DFT results

| compound | space group | functional | CBM energy minus n-type Fermi-level pinning energy [eV] | EF − EV at the p-type doping limit [eV] |
|---|---|---|---|---|
| CuLaSTe | P2_1/c, monoclinic | the study of doping limits (r²SCAN+rVV10, against HSE06's band edges) | 0.29 | -0.49 |